Computed values

We ran hybrid DFT (HSE06) on Pb on C's site in 3C-SiC (F-43m) and found that its nearest-neighbour distance dNN of Pb (neighbour: Si), charge 0 is 2.29 Å and its off-center displacement of Pb (charge state 0) is 0.00 Å.